According to DFT-r2SCAN, the Ca_Al–Hf_Al pair in alpha-Al2O3 in R-3c (charge -2, atom: Ca with 7 O at 2.08 to 2.48 Å, part of the defect) has a Bader charge of Ca (ground state) of 1.49 e.

At the DFT-r2SCAN level, an extra Ca atom in amorphous La2Si2O7 (charge +2, mean over cells) (remark: a learned potential made the glass) shows a Bader charge of Ca (at the start of migration) of 1.64 e, a net spin moment (at the start of migration) of 0.0 μB, a distance from Ca to its nearest atom (at the start of migration) of 2.33 Å and a strain energy of the glass (at the start of migration) of 2.33 eV.